Calculated properties

When the band of the Si-H stretch of SiH bonded to Ge and two Si (one mode per cell) at the reacting site before the step Cl* + H* → HCl(g) (at two bonded surface atoms (Ge-Cl and Ge-H)) on otherwise hydrogen-terminated Si(110) surface (in-plane cell area of 1.3 nm²) is calculated with GGA-PBEsol, the vibrational frequency in the harmonic approximation is 2098 cm-1.